DFT results

With PBE+rVV10L+U, we obtain for SbRuO3 [P4mm] an average DOS within approximately ±0.2 eV of the Fermi level of 0.429 states/eV per atom.
With DFT-r2SCAN, we obtain for Pb2ZrRuO6 [P4/mmm] an average DOS within approximately ±0.2 eV of the Fermi level of 0.231 states/eV per atom, a spin polarization near the Fermi level of -90.99 % and a maximum site-projected spin moment of 1.434 μB.
Calculations on V2O4Se [C2/m] (at 6 GPa) with WC yield an average DOS within approximately ±0.2 eV of the Fermi level of 0.684 states/eV per atom.
Calculations on Co4C2AsCl [P-6m2] with revTPSS yield an average DOS within approximately ±0.2 eV of the Fermi level of 0.420 states/eV per atom.
With DFT-r2SCAN, we obtain for NiAs-type CrSb [P63/mmc] an average DOS within approximately ±0.2 eV of the Fermi level of 0.420 states/eV per atom, a Fermi velocity averaged over the Fermi surface of 5.025 10⁵ m/s, a spin polarization near the Fermi level of 70.24 % and a maximum site-projected spin moment of 3.272 μB. In experiments on CrSb (P63/mmc), the ordered moment is 2.7 μB (for Cr, 298 K, neutron diffraction).
Calculations on CaCu5-type LaNi5 [P6/mmm] with DFT-PBEsol yield an average DOS within approximately ±0.2 eV of the Fermi level of 1.001 states/eV per atom, a spin polarization near the Fermi level of -27.40 % and a maximum site-projected spin moment of 0.347 μB.
Calculations on Sc2Ta2GaAs [F222] (+0.8% biaxial strain in the (010) plane) with DFT-PBE (remark: doubtful) yield an average DOS within approximately ±0.2 eV of the Fermi level of 0.382 states/eV per atom.
Calculations on Ag2Ga2SSe3 [P3m1] with DFT (LDA) yield an average DOS within approximately ±0.2 eV of the Fermi level of 0.308 states/eV per atom.